Calculated properties

Sr2RhO2S2 (space group Imm2)
functional: MACE-MPA-0 (machine-learned potential)
remark: doubtful: it relaxed to a cell whose proportions differ from the given one's by over 8%
energy of formation: -1.5 eV/atom

GaTe, freestanding sheet
functional: PET-OMat-S (machine-learned potential)
energy of formation: -0.4 eV/atom

SnPtSe4 (space group P2/m, monoclinic)
functional: PBE+D3(BJ)
energy of formation: -0.4 eV/atom

GeBi2Se2Te2 (space group Imm2, orthorhombic)
functional: PET-OMat-S (machine-learned potential)
energy of formation: -0.1 eV/atom